Q: What does DFT (r2SCAN) give for S-site N in cubic zinc sulfide (tetrahedral Td center with net charge -1)?
A: The ⟨d(N–Zn)⟩ (defect N, 4 neighbors, 64-site cell, 1 k-point) is 1.958 angstrom and the total spin magnetic moment is 0 μ_B.

Q: What does HSE06 at r2SCAN's lattice give for a pair made of a vacancy on the Se sublattice and Se-site N in zinc blende ZnSe (charge state -1, Cs symmetry) (remark: the structure may be metastable in r2SCAN)?
A: The ⟨d(N–Zn)⟩ (defect N, 4 neighbors, 64-site cell, 1 k-point) is 1.965 angstrom.